{"formula": "KNaS", "sg": "P4/nmm, No. 129", "xc": "HSE06", "remark": "without LO-TO splitting", "highest Γ-point phonon frequency [cm⁻¹]": 209}
{"formula": "PdGa7", "sg": "Fm-3m, No. 225", "xc": "SG4", "density of electronic states g(E) within roughly 0.2 eV on either side of the Fermi level [states/eV per atom]": 0.405}
{"formula": "La2GaSi2Ge", "sg": "P-6m2, No. 187", "xc": "r2SCAN", "density of electronic states g(E) within roughly 0.2 eV on either side of the Fermi level [states/eV per atom]": 0.608, "orientationally averaged unscreened plasma frequency [eV]": 4.587, "ωp (basal plane) [eV]": 5.016, "intraband plasma frequency ωp (E ∥ c) [eV]": 3.578, "directionally averaged resistivity–mean free path product [10⁻¹⁶ Ω m²]": 13.53, "product of resistivity and electron mean free path in the ab plane [10⁻¹⁶ Ω m²]": 11.84}
{"formula": "HgBe4SSe4", "sg": "R3m", "xc": "r2SCAN+rVV10", "volume per atom [Å^3/atom]": 18}